Calculated properties

BiO6Sr2Ta [Fm-3m, cubic] by DFT (PBEsol) → lowest optical phonon at the zone centre (negative if imaginary) -207.8 cm⁻¹
HgMg2O5Zn2 [R3m, rhombohedral] by CHGNet 0.3.0+D3(BJ) (machine-learned potential) → lowest optical phonon at the zone centre (negative if imaginary) 31.69 cm⁻¹
CoNi3Pd2 [P3m1, trigonal] by r2SCAN meta-GGA → lowest optical phonon at the zone centre (negative if imaginary) 53.21 cm⁻¹
Ni3PtSr2 [R-3m, rhombohedral] by MACE-MPA-0 (machine-learned potential) → lowest optical phonon at the zone centre (negative if imaginary) 74.41 cm⁻¹
AsGa3N4 [R3m, rhombohedral] by GFN1-xTB (tight binding) → lowest optical phonon at the zone centre (negative if imaginary) -57.07 cm⁻¹
GeIKO6 [P312, trigonal] by DFT (PBEsol) → lowest optical phonon at the zone centre (negative if imaginary) 103.4 cm⁻¹, mean electronic relative permittivity 3.139, long-wavelength refractive index (mean over directions) 1.772, birefringence (extraordinary less ordinary index) -0.301
NiRuW2 [Pmm2, orthorhombic], +2% uniaxial strain parallel to [001] by DFT (PBEsol) → lowest optical phonon at the zone centre (negative if imaginary) 79.19 cm⁻¹
HfO2 [Pmn21] by DFT (PBEsol) → lowest optical phonon at the zone centre (negative if imaginary) 119.1 cm⁻¹, mean lattice thermal conductivity at 300 K 14.22 W/(m K), mean lattice thermal conductivity at 300 K with a single isotope of each element 14.27 W/(m K); vs lab value: HfO2 (phase not stated): thermal conductivity = 1.7 W/(m K)